- α-Al2O3 in R-3c, As on O's site, net spin 0 μB at charge +3 and 1 μB at charge +2, in a metastable form at charge +3: DD-r2SCAN (remark: it has rearranged away from the named sites; one charge is never the lowest (negative U)) trap level Et − Ev (3+/2+) 3.99 eV, trap depth Ec − Et (3+/2+) 6.16 eV
- alpha-quartz GeO2 in P3121, Cu on Ge's site: HSE06 (remark: less sure for a partly filled d or f shell; the host's gap may be too narrow; not converged with the cell's size; this method missed its lab check) trap level Et − Ev (-/2-) 3.99 eV, trap depth Ec − Et (-/2-) 1.60 eV
- diamond cubic Si in Fd-3m, Sn on Si's site next to interstitial N, net spin 1 μB at charge 0 and 0 μB at charge -1, in a metastable form at charge 0: HSE06 trap level Et − Ev (0/-) 1.02 eV, trap depth Ec − Et (0/-) 0.12 eV
- HfSiO4 in I41/amd, Pt on Hf's site: r2SCAN with HSE06 band edges (remark: spin-orbit coupling matters here, and is left out; less sure for a partly filled d or f shell; an unsure finite-size correction; the host's gap may be too narrow) trap level Et − Ev (2-/4-) 5.52 eV, trap depth Ec − Et (2-/4-) 1.72 eV